Formula  Space group  Case  Functional  Remark  Result  lab value
PdPt$_3$Ge$_2$Si$_2$  Pm, No. 6  (001)-plane biaxial strain: +2.4%  DFT-PBEsol  -  density of states within about 0.2 eV of the Fermi energy 0.259 states/eV per atom  -
PdAu$_6$BiIn$_2$  P3m1, No. 156  -  DFT-PBE  -  density of states within about 0.2 eV of the Fermi energy 0.383 states/eV per atom  -
NbMoS3Se  P3m1  -1% uniaxial strain along [1-100]  PBE+D3(BJ)  -  density of states within about 0.2 eV of the Fermi energy 0.449 states/eV per atom; strain energy per atom 1.129 meV per atom; uniaxial stress (+ tensile, − compressive) -1.790 GPa  -
Ni$_2$VSb  Fm$\bar{3}$m, No. 225  -  AM05  -  density of states within about 0.2 eV of the Fermi energy 1.048 states/eV per atom; ⟨v$_F$⟩ 1.997 10⁵ m/s; spin polarization near E$_F$ 59.86 %; maximum atom-resolved spin moment 1.351 Bohr magnetons  -
ordered NbSe$_{0.5}$Te$_{1.5}$  -  2D sheet, uniaxial Δa/a$_0$ = +1.6%, with a the shortest lattice vector  DFT-PBEsol  -  density of states within about 0.2 eV of the Fermi energy 0.895 states/eV per atom; strain energy per atom 0.967 meV per atom; uniaxial stress as force per unit width (positive for tension) 0.800 N/m  -
Ti$_2$CdSi  Pmmm, No. 47  strained +3.6% in shear between [010] and [100]  DFT-PBEsol  -  density of states within about 0.2 eV of the Fermi energy 0.915 states/eV per atom; ⟨v$_F$⟩ 2.394 10⁵ m/s; strain energy per atom 5.782 meV per atom; tangential stress 3.228 GPa  -
CsCl-type PtMn  -  at 10 GPa  DFT-PBEsol  -  density of states within about 0.2 eV of the Fermi energy 0.659 states/eV per atom; ⟨v$_F$⟩ 5.339 10⁵ m/s; spin polarization near E$_F$ -38.81 %; maximum atom-resolved spin moment 3.726 Bohr magnetons  PtMn (P4/mmm) at ambient pressure: ordered moment = 4.3 μB (for Mn, atomically ordered)
TiMoAl4  Amm2  -  optB88-vdW  -  density of states within about 0.2 eV of the Fermi energy 0.647 states/eV per atom  -
Sr2ZrRuO6  I4/m  +1.6% uniaxial strain along [001]  optB88-vdW  -  density of states within about 0.2 eV of the Fermi energy 0.275 states/eV per atom; spin polarization near E$_F$ -95.57 %; maximum atom-resolved spin moment 1.396 Bohr magnetons  -
HAsTe$_3$  R$\bar{3}$, No. 148  at 0.5 GPa  r2SCAN+D4  -  density of states within about 0.2 eV of the Fermi energy 0.435 states/eV per atom  -
CuBr$_2$  C2/m, No. 12  (001)-plane biaxial strain: -1.6%  DFT (LDA)  -  density of states within about 0.2 eV of the Fermi energy 0.656 states/eV per atom; ⟨v$_F$⟩ 3.548 10⁵ m/s  -
CoHgPb$_4$  I422, No. 97  -  revTPSS  -  density of states within about 0.2 eV of the Fermi energy 0.711 states/eV per atom; spin polarization near E$_F$ -40.89 %; maximum atom-resolved spin moment 1.497 Bohr magnetons  -
In$_2$GaAs$_2$Sb  P3m1, No. 156  -  DFT-PBEsol  -  density of states within about 0.2 eV of the Fermi energy 0.072 states/eV per atom  -
Ga$_3$NSb$_2$  Immm, No. 71  -  r2SCAN+rVV10  -  density of states within about 0.2 eV of the Fermi energy 0.270 states/eV per atom  -
LiCuPbN$_2$  P$\bar{4}$m2, No. 115  at 4 GPa  revPBE  doubtful  density of states within about 0.2 eV of the Fermi energy 0.135 states/eV per atom  -
Fe$_2$PdNi  P3m1, No. 156  -  DFT (LDA)  -  density of states within about 0.2 eV of the Fermi energy 1.033 states/eV per atom; ⟨v$_F$⟩ 2.795 10⁵ m/s; spin polarization near E$_F$ -56.84 %; maximum atom-resolved spin moment 2.603 Bohr magnetons  -